InAgSeTe [R3m]
functional: MACE-MPA-0 (machine-learned potential)
polycrystalline shear modulus in the Voigt-Reuss-Hill approximation: 9.23 GPa
Young's modulus (Voigt–Reuss–Hill average): 25.75 GPa
elastic constant C11: 58.38 GPa
elastic constant C12: 39.92 GPa
elastic constant C13: 29.18 GPa
elastic constant C33: 54.17 GPa